Calculated properties

Crystal, System, Theory, Remark, Result
α-cristobalite SiO2(101) with 4.9 single silanols per nm², "reaction O-Ni(dmamp)* + H2O → O-Ni(OH)* + Hdmamp (co-reactant's ligand exchange; following O-H* + Ni(dmamp)2 → O-Ni(dmamp)* + Hdmamp; the grafted Ni is bonded to one O and one OH of the surface; dmamp = 1-dimethylamino-2-methyl-2-propoxo), 1.63 nm² cell", transition-state theory on rev-vdW-DF2//r²SCAN+rVV10, r2SCAN+rVV10 missed its lab check on barriers; a lower path may exist; a spin crossing wasn't calculated; its electronic state is in doubt; the products lie above the transition state; the reference surface isn't in its lowest form; the reference surface relaxed to a lower form, log10 of the reaction rate per free site in s⁻¹ from the gas at 1 Torr and 100 °C 3.4; log10 of the reaction rate per free site in s⁻¹ from the gas at 1 Torr and 200 °C 3.0; log10 of the reaction rate per free site in s⁻¹ from the gas at 1 Torr and 300 °C 2.8; log10 of the reaction rate per free site in s⁻¹ from the gas at 1 Torr and 400 °C 2.6
Si(110) surface with each topmost Si atom bonded to one H atom, "etch step (*Si)(*SiH)2Si(CH3) + HF(g) → (*Si)(*SiH)SiF(CH3) + *SiH2 (HF breaking the Si-Si chain bond), 1.25 nm² cell", transition-state theory on HSE06-D3(BJ)//r²SCAN+rVV10 with a ωB97M-V cluster correction, r2SCAN+rVV10 missed its lab check on barriers, "log10 of the reaction rate per free site in s⁻¹ from the gas phase at 1 Torr and 25 °C -31.6; log10 of the reaction rate per free site in s⁻¹ from the gas phase at 1 Torr and 250 °C -17.1; log10 of the reaction rate per free site in s⁻¹ from the gas phase at 1 Torr and 600 °C -9.2; log10 of the forward rate constant (s⁻¹) at 25 °C, starting from the adsorbed reactant -24.6"